DFT results

compound, symmetry, case, theory, remark, result
h-boron nitride, -, "C_B–Si_B pair, using measured cell parameters, net charge 0", r2SCAN, -, "avg. Bader charge (2 B sites, 3.3 Å from defect center) 2.21 e; avg. Bader charge (2 B sites, 3.4 Å from defect center) 2.22 e; avg. Bader charge (2 B sites, 3.8 Å from defect center) 2.22 e; QTAIM charge of a single N atom 4.0 Å away from the defect centre -2.22 e"
tantalum metal, No. 229, "B–vacancy complex, B adjacent to 9 Ta", r2SCAN, -, partial charge on boron from Bader analysis -1.22 e; B Bader volume 14.8 Å³
"a-Si2N2O with 1.7 NH2/nm², 3.4 OH/nm² and 3.4 NH/nm²", -, "B atom (bonded to 3 Cl, and to O of the surface) of intact adsorbed BCl3, at a coverage of 0.85/nm²", r2SCAN on r2SCAN+rVV10 geometries, "one small patch, and a learned potential made the glass; the surface is metastable, as it has a lower form; a bond of the surface opens", "Bader atomic charge q(B) in the electronic ground state 2.14 e; final-state partial charge on B from Bader analysis, including the charge of the core hole 1.06 e; extra electrons in the adsorbate's Bader volumes with the core hole relative to the ground state (overestimate of charge transfer) 0.41"
iridium dioxide, No. 136, "B_i center, most stable position, B coordination: 4 O", r2SCAN, -, partial charge on boron from Bader analysis 2.39 e; B Bader volume 1.2 Å³